DFT results

## La2PtGa3 [Pmm2]
r2SCAN results
E_f: -0.93 eV per atom

## Cs₃PdS₂ [R-3c]
r²SCAN+rVV10 results
E_f: -0.96 eV per atom

## Ti₂PtN [R-3m]
r2SCAN results
E_f: -1.40 eV per atom

## HfRh4Zn2In [P4/mmm]
r2SCAN results
E_f: -0.73 eV per atom

## SrEuAl3O7 [Cmm2]
r2SCAN results
E_f: -3.29 eV per atom

## Na₃Cd₂NpS₆ [C2/m]
r2SCAN results
E_f: -1.27 eV per atom

## LaMg5Sb4 [P-3m1]
r²SCAN+rVV10 results
E_f: -0.67 eV per atom

## CaLaSi [Pnma]
r2SCAN results
E_f: -0.57 eV per atom

## CoAu6Zn12 [R-3m]
r2SCAN results
E_f: -0.11 eV per atom

## Hf₄Ti₂C₃S₃ [C2/c]
r2SCAN results
E_f: -1.45 eV per atom

## Tl₃In₂Br₆ [C2/m]
r²SCAN+rVV10 results
E_f: -0.86 eV per atom

## Ba3CaGa4 [C2/m]
r2SCAN results
E_f: -0.40 eV per atom